{"formula": "SrMgZnGa2", "sg": "I-4m2", "case": "at 1 GPa", "xc": "HISS", "remark": "without LO-TO splitting", "highest phonon wavenumber at q = 0 (without LO–TO splitting) [cm^-1]": 249}
{"formula": "Mg₂HgZn₂Se₅", "sg": "R3m", "case": "+1% strain applied along the [112̄0] axis", "xc": "r2SCAN meta-GGA", "lowest ω_opt(Γ) (< 0 if imaginary) [cm^-1]": 20.68}
{"formula": "Cu₂In₂S₃Te", "sg": "C2", "xc": "DFT (PBEsol)", "remark": "without LO-TO splitting", "highest phonon wavenumber at q = 0 (without LO–TO splitting) [cm^-1]": 301}
{"formula": "SrZrO₃", "sg": "C2/m", "xc": "DFT (PBEsol)", "computed lowest direct bandgap [eV]": 3.811}